Calculated properties

With HSE06, we obtain for CCr₄PZn₂ in P3̄m1, #164 (remark: doubtful: it relaxed to a cell whose proportions differ from the given one's by over 8%) an electronic density of states near the Fermi level (within about 0.2 eV) of 0.299 states/eV per atom, a DOS spin polarization near EF of -21.63 % and a largest local magnetic moment (spin contribution) of 3.269 μB.
Calculations on Au₂Sc₃Sn₂Zn₂ in Cm, #8 with vdW-DF3-opt2 yield a ΔHf of -0.60 eV/atom.